Simulation summary

HSE06 gives La2Ir6Zn in P-3m1 a near-Fermi-level density of states (DOS, window half-width ≈ 0.4 eV) of 0.433 states/eV per atom. PBEsol predicts that a neutral Cu interstitial in CuGaCr4S8 in F-43m (28-atom cell) (remark: not the ground state) has a near-Fermi-level density of states (DOS, window half-width ≈ 0.4 eV) of 0.220 states/eV per atom, a degree of spin polarisation around EF of -37.35 %, a net spin magnetic moment per cell of 23 μ_B and a largest atomic spin magnetic moment of 2.628 μ_B.